{"compound": "orthorhombic MoWGe4", "space_group": "Cmme", "system": "SL with (m, n) = (2, 2)", "method": "DFT-r2SCAN", "mean distance from Mo to its 10 nearest neighbours [Å]": 2.710}
{"compound": "tetragonal Hf2Zn", "space_group": "I4/mmm", "method": "HSEsol", "volume [Å³/atom]": 19}
{"compound": "orthorhombic Ti2TaNb", "space_group": "Pmm2", "system": "SL with (m, n) = (1, 1)", "method": "r²SCAN+SOC", "density of states within about 0.4 eV of the Fermi level [states/eV per atom]": 1.361}
{"compound": "YLu", "space_group": "P-6m2", "system": "1 + 1 superlattice", "method": "DFT-HSE06", "density of states within about 0.4 eV of the Fermi level [states/eV per atom]": 1.380}
{"compound": "Sc2TeSe", "space_group": "R3m", "method": "DFT-PBEsol", "density of states within about 0.4 eV of the Fermi level [states/eV per atom]": 0.429}
{"compound": "rhombohedral HgBiAs", "space_group": "R3m", "method": "PET-OMAD-S (machine-learned potential)", "bulk modulus [GPa]": 25}
{"compound": "tetragonal In2SeS", "space_group": "P4/nmm", "system": "SL with (m, n) = (2, 2)", "method": "DFT-PBEsol", "elastic Debye temperature [K]": 210.1}
{"compound": "rhombohedral Mg2PtCu3", "space_group": "R-3m", "method": "r²SCAN+rVV10", "calculated band gap [eV]": 0.0}
{"compound": "W4Ir2PtAg", "space_group": "Pmm2", "method": "DFT-PBEsol", "formation energy [eV/atom]": -0.1}
{"compound": "HfTiZnN", "space_group": "P2/c", "system": "2 + 2 superlattice", "method": "PET-OMAD-S (machine-learned potential)", "bulk modulus [GPa]": 140}
{"compound": "cubic Nb3Te", "space_group": "Pm-3n", "method": "DFT-PBEsol", "formation energy [eV/atom]": -0.2}
{"compound": "tetragonal Zr4NiCo", "space_group": "I422", "method": "DFT (LDA)", "calculated band gap [eV]": 0.0}